Q: What does optPBE-vdW give for NaCrSe2 (P-3m1) (at 3 GPa)?
A: The calculated bandgap energy is 0.82 eV.